Simulation summary

| Formula | Symmetry | Theory | Volume [Å³/atom] |
|---|---|---|---|
| tetragonal InN₄Sc₂Y | P4mm | PBEsol | 12.4 |
| hexagonal CaSe₂Zr | P6₃/mmc | r2SCAN | 22.7 |